Computed values

We ran r2SCAN+rVV10 on monoclinic Ba1 La4 Se5 (C2/m, #12) and found that its volume is 29 Å³ per atom. When orthorhombic Ga4 La1 (Imma, #74) is calculated with r²SCAN, the volume is 21 Å³ per atom. We ran r2SCAN+rVV10 on monoclinic C10H10CdCl2N2 (P21/c, #14) and found that its volume is 11 Å³ per atom. We ran r²SCAN on tetragonal Ir5 Nb4 Ru4 (I4/m, #87) and found that its volume is 15 Å³ per atom. When K3Ag2PbF9 (P-3m1) is calculated with r²SCAN, the volume is 18 Å³ per atom. We ran r²SCAN on trigonal Ag1 H6 Ir1 K2 (P-3m1, #164) and found that its volume is 15 Å³ per atom. When Ra2Mn3Bi2O2 (I4/mmm) is calculated with r²SCAN, the volume is 24 Å³ per atom. When tetragonal ordered BaIn3.5Al0.5 (P-4m2, #115) is calculated with r²SCAN, the volume is 29 Å³ per atom.